DFT results

SnPtS3Se in C2/m by HSE06 → calculated min. direct gap 1.862 eV
Rb2TlI3 in Immm by evGW0@r2SCAN → calculated min. direct gap 5.699 eV
Mg2GeO4 in Fd-3m, +3% uniaxial strain along [001], other dimensions held by HISS → calculated min. direct gap 6.351 eV, strain energy 8.154 meV/atom, uniaxial stress (+ tensile, − compressive) 8.519 GPa [experimental value: Mg2GeO4 (spinel, Fd-3m): optical gap 5.1 eV (film, spectroscopic ellipsometry)]
ScPdAs in F-43m by HSE06 → calculated min. direct gap 1.097 eV, hole conductivity effective mass (directional harmonic mean) 0.176 m₀
AlB4N5 in I-4m2 by HSE06 → calculated min. direct gap 5.065 eV
PbSnS2 in R-3m by r2SCAN+rVV10+SOC → calculated min. direct gap 0.221 eV
RbAg2CuS2 in I4/mmm by DD-r2SCANH → calculated min. direct gap 2.453 eV
In3GaP2Sb2 in C2, +1% biaxial strain in the (100) plane by r²SCAN → calculated min. direct gap 0.423 eV